DFT results

| compound | case | method | remark | C_Q(¹⁷O) [MHz] |
|---|---|---|---|---|
| InGaZnO$_4$ (amorphous, quench rate = 3 K/ps) | O atom (bonded to 1 In, 1 Ga and 1 Zn; 3.10 Å from the defect) at an O vacancy holding one H (charge -1; as H on metal; the missing O was bonded to 2 In and 1 Zn; nearest metals In at 1.8 Å, In at 1.8 Å, Zn at 2.0 Å, Ga at 3.0 Å and Ga at 3.4 Å) | HSE06 on r2SCAN geometries | such values missed their lab check; a learned potential made the glass; metals trap two of the electrons, and in HSE06 such forms are almost never as stable as charge +1 | 4.21 |